First-principles data

Crystal	Symmetry	Method	Result
NaSH·H2O	C2/m, No. 12	r2SCAN+rVV10	hole mass (at 25° from the normal to the ab plane) 3.0 m_e; hole mass (at 4° from [10−1]) 7.2 m_e; hole mass (along b) 9.7 m_e
HfV2MoO6	R3	r2SCAN+U	hole mass (in the ab plane) 18 m_e
MnThBr6	P-31m	r2SCAN+U+rVV10	hole mass (in the ab plane) 5.3 m_e; hole mass (along c) 7.9 m_e
Cd3(SeO3)2(SeO4)	P2_1, No. 4	r2SCAN meta-GGA	hole mass (along b) 3.6 m_e; hole mass (at 8° from c) 9.4 m_e; hole mass (at 8° from the normal to the bc plane) 31 m_e